DFT results

O₆PdV₂ in P1̄, temperature: 300
functional: r2SCAN+U
lattice thermal conductivity in its best direction at 300 K by the Boltzmann equation in r2SCAN+U: 10.67 W/(m K)
mean lattice thermal conductivity with one isotope of each element at 300 K by the Boltzmann equation in r2SCAN+U: 8.08 W/(m K)
share of the heat-carrying phonons' scattering that is by four-phonon collisions at 300 K by the Boltzmann equation in r2SCAN+U: 7.8 %
free path beyond which half of the heat is carried at 300 K by the Boltzmann equation in r2SCAN+U: 12.1 nm
lattice thermal conductivity along a at 300 K by the Boltzmann equation in r2SCAN+U: 9.03 W/(m K)
lattice thermal conductivity along b at 300 K by the Boltzmann equation in r2SCAN+U: 9.83 W/(m K)

orthorhombic chromium orthovanadate in Cmcm, temperature: 300
functional: r2SCAN+U
remark: without scattering by spins
lattice thermal conductivity in its best direction at 300 K by the Boltzmann equation in r2SCAN+U: 29.46 W/(m K)
mean lattice thermal conductivity with one isotope of each element at 300 K by the Boltzmann equation in r2SCAN+U: 28.47 W/(m K)
lattice thermal conductivity along a at 300 K by the Boltzmann equation in r2SCAN+U: 29.46 W/(m K)
lattice thermal conductivity along b at 300 K by the Boltzmann equation in r2SCAN+U: 26.47 W/(m K)
lattice thermal conductivity along c at 300 K by the Boltzmann equation in r2SCAN+U: 29.04 W/(m K)

inverse trirutile Cr₂MoO₆, temperature: 300
functional: r2SCAN+U
remark: without scattering by spins
lattice thermal conductivity in its best direction at 300 K by the Boltzmann equation in r2SCAN+U: 24.90 W/(m K)
mean lattice thermal conductivity with one isotope of each element at 300 K by the Boltzmann equation in r2SCAN+U: 23.96 W/(m K)
lattice thermal conductivity along a at 300 K by the Boltzmann equation in r2SCAN+U: 22.47 W/(m K)
lattice thermal conductivity along b at 300 K by the Boltzmann equation in r2SCAN+U: 22.47 W/(m K)
lattice thermal conductivity along c at 300 K by the Boltzmann equation in r2SCAN+U: 24.90 W/(m K)

KNaMnO2 in C2/m, temperature: 300
functional: r2SCAN+U
remark: without scattering by spins
lattice thermal conductivity in its best direction at 300 K by the Boltzmann equation in r2SCAN+U: 5.41 W/(m K)
mean lattice thermal conductivity with one isotope of each element at 300 K by the Boltzmann equation in r2SCAN+U: 3.67 W/(m K)
lattice thermal conductivity along a at 300 K by the Boltzmann equation in r2SCAN+U: 5.08 W/(m K)
lattice thermal conductivity along b at 300 K by the Boltzmann equation in r2SCAN+U: 2.14 W/(m K)
lattice thermal conductivity along c at 300 K by the Boltzmann equation in r2SCAN+U: 4.00 W/(m K)

LiNi₄O₈ in C2/m, temperature: 300
functional: r2SCAN+U
remark: without scattering by spins
lattice thermal conductivity in its best direction at 300 K by the Boltzmann equation in r2SCAN+U: 11.03 W/(m K)
mean lattice thermal conductivity with one isotope of each element at 300 K by the Boltzmann equation in r2SCAN+U: 7.49 W/(m K)
lattice thermal conductivity along a at 300 K by the Boltzmann equation in r2SCAN+U: 11.03 W/(m K)
lattice thermal conductivity along b at 300 K by the Boltzmann equation in r2SCAN+U: 10.48 W/(m K)
lattice thermal conductivity along c at 300 K by the Boltzmann equation in r2SCAN+U: 3.72 W/(m K)

pseudobrookite-type magnesium dititanate, temperature: 300, grain: 50
functional: r2SCAN+U
lattice thermal conductivity in its best direction at 300 K by the Boltzmann equation in r2SCAN+U: 11.73 W/(m K)
mean lattice thermal conductivity with one isotope of each element at 300 K by the Boltzmann equation in r2SCAN+U: 10.95 W/(m K)
share of the heat-carrying phonons' scattering that is by four-phonon collisions at 300 K by the Boltzmann equation in r2SCAN+U: 6.6 %
free path beyond which half of the heat is carried at 300 K by the Boltzmann equation in r2SCAN+U: 67.8 nm
lattice thermal conductivity along a at 300 K by the Boltzmann equation in r2SCAN+U: 11.73 W/(m K)
lattice thermal conductivity along b at 300 K by the Boltzmann equation in r2SCAN+U: 10.20 W/(m K)

CuMg₃₀MnO₃₂ in P4/mmm, temperature: 300
functional: r2SCAN+U
remark: without scattering by spins
lattice thermal conductivity in its best direction at 300 K by the Boltzmann equation in r2SCAN+U: 21.38 W/(m K)
mean lattice thermal conductivity with one isotope of each element at 300 K by the Boltzmann equation in r2SCAN+U: 21.74 W/(m K)
lattice thermal conductivity along a at 300 K by the Boltzmann equation in r2SCAN+U: 21.38 W/(m K)
lattice thermal conductivity along b at 300 K by the Boltzmann equation in r2SCAN+U: 21.38 W/(m K)
lattice thermal conductivity along c at 300 K by the Boltzmann equation in r2SCAN+U: 20.49 W/(m K)

RbCrV2O7 in P21/c, temperature: 300
functional: r2SCAN+U
remark: without scattering by spins
lattice thermal conductivity in its best direction at 300 K by the Boltzmann equation in r2SCAN+U: 1.89 W/(m K)
mean lattice thermal conductivity with one isotope of each element at 300 K by the Boltzmann equation in r2SCAN+U: 1.58 W/(m K)
lattice thermal conductivity along a at 300 K by the Boltzmann equation in r2SCAN+U: 1.41 W/(m K)
lattice thermal conductivity along b at 300 K by the Boltzmann equation in r2SCAN+U: 1.46 W/(m K)
lattice thermal conductivity along c at 300 K by the Boltzmann equation in r2SCAN+U: 1.89 W/(m K)

CaCu6O8 in Fm-3m, temperature: 300
functional: r2SCAN+U
remark: without scattering by electrons or spins; metallic, and in good metals electrons carry most of the heat; the lattice part leaves out scattering by electrons, so may be too high
lattice thermal conductivity in its best direction at 300 K by the Boltzmann equation in r2SCAN+U: 20.13 W/(m K)
mean lattice thermal conductivity with one isotope of each element at 300 K by the Boltzmann equation in r2SCAN+U: 20.57 W/(m K)
lattice thermal conductivity along a at 300 K by the Boltzmann equation in r2SCAN+U: 20.13 W/(m K)
lattice thermal conductivity along b at 300 K by the Boltzmann equation in r2SCAN+U: 20.13 W/(m K)
lattice thermal conductivity along c at 300 K by the Boltzmann equation in r2SCAN+U: 20.13 W/(m K)

LaMoO₃ in Pnma, temperature: 300, grain: 20
functional: r2SCAN+U
remark: without scattering by spins
lattice thermal conductivity in its best direction at 300 K by the Boltzmann equation in r2SCAN+U: 5.44 W/(m K)
mean lattice thermal conductivity with one isotope of each element at 300 K by the Boltzmann equation in r2SCAN+U: 5.33 W/(m K)
lattice thermal conductivity along a at 300 K by the Boltzmann equation in r2SCAN+U: 5.32 W/(m K)
lattice thermal conductivity along b at 300 K by the Boltzmann equation in r2SCAN+U: 5.08 W/(m K)
lattice thermal conductivity along c at 300 K by the Boltzmann equation in r2SCAN+U: 5.44 W/(m K)

K2CeMnO4 in P2/c, temperature: 300
functional: r2SCAN+U
remark: without scattering by spins
lattice thermal conductivity in its best direction at 300 K by the Boltzmann equation in r2SCAN+U: 1.94 W/(m K)
mean lattice thermal conductivity with one isotope of each element at 300 K by the Boltzmann equation in r2SCAN+U: 1.72 W/(m K)
lattice thermal conductivity along a at 300 K by the Boltzmann equation in r2SCAN+U: 1.70 W/(m K)
lattice thermal conductivity along b at 300 K by the Boltzmann equation in r2SCAN+U: 1.54 W/(m K)
lattice thermal conductivity along c at 300 K by the Boltzmann equation in r2SCAN+U: 1.94 W/(m K)

In₃O₆V in Ia3̄, temperature: 300, grain: 20
functional: r2SCAN+U
remark: without scattering by spins
lattice thermal conductivity in its best direction at 300 K by the Boltzmann equation in r2SCAN+U: 2.07 W/(m K)
mean lattice thermal conductivity with one isotope of each element at 300 K by the Boltzmann equation in r2SCAN+U: 2.09 W/(m K)
lattice thermal conductivity along a at 300 K by the Boltzmann equation in r2SCAN+U: 2.07 W/(m K)
lattice thermal conductivity along b at 300 K by the Boltzmann equation in r2SCAN+U: 2.07 W/(m K)
lattice thermal conductivity along c at 300 K by the Boltzmann equation in r2SCAN+U: 2.07 W/(m K)